DFT results

Crystal & Space group & Case & Functional & Volume [Å³/atom] \\
\hline
Ti$_3$Co$_2$Ni$_2$Si$_5$ & Pmm2 & (001) in-plane biaxial strain of +3% & PBE & 15 \\
B2 W$_{0.5}$Mo$_{0.5}$ & - & - & SevenNet-l3i5 (machine-learned potential) & 16 \\
NiAs-type TiAs & P6$_3$/mmc & (0001) in-plane biaxial strain of +0.8% & LDA & 17 \\
cubic Cs$_3$Sb & - & - & PBE & 51 \\